We ran GGA-PBEsol on MgNi₂Sn [Fm-3m, #225] and found that its formation energy is -0.3 eV atom⁻¹.
We ran GGA-PBEsol on In2AlAsSb2 [I-4m2] and found that its formation energy is -0.1 eV atom⁻¹.
We ran GGA-PBEsol on ordered Hf₀.₂₅Zr₀.₂₅Ti₀.₅N [Cmmm, #65] and found that its formation energy is -1.9 eV atom⁻¹.
When Nb₂InC MAX phase is calculated with GGA-PBEsol, the formation energy is -0.5 eV atom⁻¹.
When TaMo₂ [I4/mmm, #139] is calculated with PET-OMAD-S (machine-learned potential), the formation energy is -0.1 eV atom⁻¹.
We ran GGA-PBEsol on RuNiAl2 [P4/mmm] and found that its formation energy is -0.7 eV atom⁻¹.
When TiTaCu2 [Fm-3m] is calculated with WC (remark: doubtful: it includes the strain energy of another functional's geometry), the formation energy is 0.1 eV atom⁻¹.
We ran DFT-LDA on TiTaAl₂ [P4/mmm, #123] and found that its formation energy is -0.3 eV atom⁻¹.
When RuCuAl₂ [P4/mmm, #123] is calculated with GGA-PBE, the formation energy is -0.5 eV atom⁻¹.
We ran GGA-PBEsol on HfTa₂C₃ [P-3m1, #164] and found that its formation energy is -0.8 eV atom⁻¹.
When Al₃SbAs₂ [I-4m2, #119] is calculated with vdW-DF-cx, the formation energy is -0.4 eV atom⁻¹.
When Sr2ZnP2 [I4/mmm] is calculated with WC (remark: doubtful: it includes the strain energy of another functional's geometry), the formation energy is -0.9 eV atom⁻¹.
We ran GGA-PBEsol on Zr2TiC3 [P-3m1] and found that its formation energy is -0.9 eV atom⁻¹.
When ordered Sc₀.₂₅In₀.₇₅N [P3m1, #156] is calculated with PET-OMAD-S (machine-learned potential), the formation energy is -0.5 eV atom⁻¹.
We ran PBE+D4 on MgLi₂O₂ [P-3m1, #164] and found that its formation energy is -2.3 eV atom⁻¹.
When TiAgAl₂ [P-6m2, #187] is calculated with vdW-DF2 (remark: doubtful: it includes the strain energy of another functional's geometry), the formation energy is -0.1 eV atom⁻¹.
We ran GGA-PBE on ordered Sc₀.₅In₀.₅N [R3m, #160] and found that its formation energy is -0.8 eV atom⁻¹.
When TiMoC [I4₁md, #109] is calculated with PET-OMat-S (machine-learned potential), the formation energy is -0.4 eV atom⁻¹.
When PbAl₂C₂ [P-3m1, #164] is calculated with GGA-PBE (remark: doubtful: it includes the strain energy of another functional's geometry), the formation energy is 0.4 eV atom⁻¹.
We ran BLYP on Mg₂AgRh [Fm-3m, #225] and found that its formation energy is -0.5 eV atom⁻¹.
We ran PET-MAD-S 1.6 (machine-learned potential) on RuIrAgTi [P3m1, #156] and found that its formation energy is 0.0 eV atom⁻¹.
When CoRuAl2 [P4/mmm] (2 + 2 superlattice) is calculated with GGA-PBE (remark: doubtful: it includes the strain energy of another functional's geometry), the formation energy is -0.6 eV atom⁻¹.
When Ga2InP3 [P3m1] is calculated with PET-MAD-S 1.6 (machine-learned potential), the formation energy is -0.4 eV atom⁻¹.
When WHfC₂ [P-6m2, #187] is calculated with GGA-PBE, the formation energy is -0.1 eV atom⁻¹.